When dicobalt hexacarbonyl tert-butylacetylene adsorbed on a full inhibitor layer of aniline (bound by aniline → C6H6N* + ½ H2; 1.9 per nm²) on Ru(0001) (clean surface) (supercell area of 1.57 nm²) is calculated with transition-state theory on rev-vdW-DF2//r2SCAN+rVV10 (remark: not checked against measurements; with estimated vibrations), the Arrhenius desorption activation energy of the intact molecule at 250 °C is 0.84 eV, the log10 of the first-order rate constant for molecular desorption in s⁻¹ at 150 °C is 8.8, the log10 of the first-order rate constant for molecular desorption in s⁻¹ at 250 °C is 10.8 and the log10 of the first-order rate constant for molecular desorption in s⁻¹ at 350 °C is 12.1.
We ran r2SCAN+rVV10 on the reaction MoF6 → MoF5* + F* at a full inhibitor layer of aniline (bound by aniline → C6H6N* + ½ H2; 2.7 per nm²), less one molecule per cell, on W(110) (clean surface) (supercell area of 1.48 nm²) (remark: not checked against measurements; an unconfirmed saddle) and found that its ETS relative to the separated reactants is -4.77 eV, its activation energy from the adsorbed state is 0.08 eV and its ΔETS = ETS(with inhibitor) − ETS(without inhibitor), best site on each surface is -1.53 eV.
When the reaction WCl4* + H2 → WHCl3* + HCl on methyl-modified amorphous SiO2 (SiOCH surrogate, 2.8 Si-CH3 and 1.4 OH groups/nm²) with O-H* converted to O-WCl4* by WCl5 through HCl elimination (10 Pa gas pressure, 1.45 nm² cell) is calculated with transition-state theory on optB88-vdW//r2SCAN+rVV10 (remark: not checked against measurements; one patch of a glass that a learned potential made; the reference surface relaxed to a lower form; the slab may have a lower form), the Arrhenius activation energy at 250 °C, relative to the adsorbed state is 1.02 eV, the lg(k/s⁻¹) for the reaction starting from the adsorbed state, 250 °C is -0.8, the log10(k_−1/s⁻¹) for the reverse step at 250 °C is 9.2, the −kB d ln k_des/d(1/T) of the gaseous product at 250 °C is 0.31 eV, the log10 of the desorption rate constant of the gaseous product in s⁻¹ at 250 °C is 11.7 and the log10 γ (γ = reaction probability per collision) at 250 °C is -12.8.
We ran rev-vdW-DF2//r2SCAN+rVV10 on the reaction Y(MeCp)3 → Y(MeCp)2* + MeCp* (Y(MeCp)3 = tris(methylcyclopentadienyl)yttrium) at a full inhibitor layer of aniline (bound by aniline → C6H6N* + ½ H2; 4.5 per nm²) on bare TiN(100) surface (supercell area of 1.78 nm²) (remark: not checked against measurements; a surface atom is drawn up, over an unknown barrier; from a constrained structure, not a true saddle; its electronic state is in doubt) and found that its ETS relative to the separated reactants is 5.00 eV, its activation energy from the adsorbed state is 5.48 eV and its ΔETS = ETS(with inhibitor) − ETS(without inhibitor), best site on each surface is 5.37 eV.